First-principles data

At the MACE-MPA-0 (machine-learned potential) level, monoclinic Na2YScTe4 in P2/m, #10 shows a bulk modulus of 29 GPa.
At the DFT (PBEsol) level, hexagonal CoWSb2 in P63/mmc, #194 shows a bulk modulus of 160 GPa.
According to r2SCAN meta-GGA, Hf4BP3 in Pm-3m has a bulk modulus of 162 GPa.
At the HSE06 hybrid DFT level, orthorhombic YCoGe2 in Cmcm, #63 shows a bulk modulus of 117 GPa.
At the MACE-MPA-0 (machine-learned potential) level, trigonal CsGeO6Br in P312, #149 (in the CsGeO6I lattice) shows a bulk modulus of 32 GPa.
At the SOGGA level, cubic PdTaF6 in Fm-3m, #225 shows a bulk modulus of 39 GPa.
At the r2SCAN meta-GGA level, rhombohedral CdGe2 in R-3m, #166 (in the MgGe2 lattice) shows a bulk modulus of 80 GPa.
At the r2SCAN+rVV10 level, VPtSe2Te2 in P-3m1 shows a bulk modulus of 44 GPa.